Computed values

* non-crystalline InGaZnO4, O atom (bonded to 2 Ga and 2 Zn at 1.86 to 2.15 Å), defect-free, quenched sample 1: r²SCAN (remark: such values missed their lab check; a learned potential made the glass) ¹⁷O C_Q -3.17 MHz, quadrupolar asymmetry parameter η_Q 0.67